Simulation summary

rVV10 gives W3MoS4O4 (space group Pm) (-3% uniaxial strain along [100]) a strain energy per atom of 13.07 meV atom⁻¹ and an axial stress under uniaxial loading (tensile positive) of -9.336 GPa.
MACE-MPA-0+D3(BJ) (machine-learned potential) gives chalcopyrite ZnSiP2 (space group I-42d) (+1% biaxial strain in the (001) plane) a strain energy per atom of 1.349 meV atom⁻¹ and a half-trace of the in-plane stress tensor (compression negative) of 1.132 GPa.
PET-OMat-S (machine-learned potential) predicts that dilithium peroxide (space group P6̄m2) (shear strain of +1.5% between the [0001] and [112̄0] directions) has a strain energy per atom of 0.039 meV atom⁻¹ and a shear stress τ of 0.089 GPa.
PBEsol gives AlB4N3P2 (space group R3m) (-2% biaxial strain in the (0001) plane) a strain energy per atom of 11.77 meV atom⁻¹ and a half-trace of the in-plane stress tensor (compression negative) of -10.45 GPa.
r²SCAN predicts that SrCoO₆Br (space group P312) (uniaxially strained by +1% along [0001], zero transverse strain) has a strain energy per atom of 0.586 meV atom⁻¹ and an axial stress under uniaxial loading (tensile positive) of 1.507 GPa.
SevenNet-l3i5 (machine-learned potential) predicts that ordered Ge₀.₁Sn₀.₉ (space group R3m) (under biaxial strain of -1.5% in the (0001) plane) has a strain energy per atom of 1.857 meV atom⁻¹ and a half-trace of the in-plane stress tensor (compression negative) of -0.579 GPa.
PBEsol gives ordered Sc₀.₂₅Al₀.₇₅N (space group R3m) (under biaxial strain of +0.75% in the (0001) plane) a strain energy per atom of 1.583 meV atom⁻¹ and a half-trace of the in-plane stress tensor (compression negative) of 2.936 GPa.
mBEEF predicts that LiAuH₂ (space group R3̄m) (uniaxially strained by +3% along [0001], zero transverse strain) has a strain energy per atom of 1.435 meV atom⁻¹ and an axial stress under uniaxial loading (tensile positive) of 2.710 GPa.
PBEsol gives Tl₂HSBr (space group P2₁/m) (-2% strain applied along the [100] axis) a strain energy per atom of 0.692 meV atom⁻¹ and an axial stress under uniaxial loading (tensile positive) of -0.404 GPa.
MS2 gives SnGeSi₄ (space group I4̄m2) (under biaxial strain of -1.5% in the (001) plane) a strain energy per atom of 5.424 meV atom⁻¹ and a half-trace of the in-plane stress tensor (compression negative) of -2.533 GPa.
PET-OMAD-S (machine-learned potential) gives gamma-MoC (space group P-6m2) (+3% biaxial strain in the (10-10) plane, other dimensions held) a strain energy per atom of 43.96 meV atom⁻¹ and a half-trace of the in-plane stress tensor (compression negative) of 21.72 GPa.
LDA gives beta-gallium monoselenide (space group P6₃/mmc) (+0.75% strain applied along the [11̄00] axis) a strain energy per atom of 0.318 meV atom⁻¹ and an axial stress under uniaxial loading (tensile positive) of 0.685 GPa.